{"formula": "the intermediate in the aqueous cleavage of the Al-N bond of AlF2(H2O)-NHAl(OH)2(H2O) (a cluster model of AlN) by HF with H3O⁺", "case": "3 further explicit waters, etchant at 1 mol/L, its parts already together, a path on which the metal first binds the new group; at this point: with the bond whole and a new group other than water on the metal", "xc": "ωB97M-V/SMD//B3LYP-D4", "Al-N Wiberg bond order (bond to the leaving group)": 0.46, "intrinsic atomic orbital charge on the central Al [e]": 1.57, "intrinsic atomic orbital charge on the leaving N [e]": -1.04}
{"formula": "first reaction intermediate formed when the HF2⁻ ion cleaves the Al-N bond of AlF2(H2O)-NHAl(OH)2(H2O) (a model cluster for AlN) in aqueous solution", "case": "3 further explicit waters, etchant at 1 mol/L, a path on which the metal first binds the new group; at this point: with the bond whole and a new group other than water on the metal", "xc": "ωB97M-V/SMD//B3LYP-D4", "Al-N Wiberg bond order (bond to the leaving group)": 0.44, "intrinsic atomic orbital charge on the central Al [e]": 1.57, "intrinsic atomic orbital charge on the leaving N [e]": -1.06}
{"formula": "the second intermediate in the aqueous cleavage of the Al-N bond of AlCl2(H2O)-NH2 (a cluster model of AlN) by H3PO4", "case": "3 further explicit waters, etchant at 1 mol/L, a path on which the metal first binds the new group; at this point: with the bond whole and a new group other than water on the metal", "xc": "ωB97M-V/SMD//B3LYP-D4", "Al-N Wiberg bond order (bond to the leaving group)": 0.35, "intrinsic atomic orbital charge on the central Al [e]": 1.22, "intrinsic atomic orbital charge on the leaving N [e]": -0.81}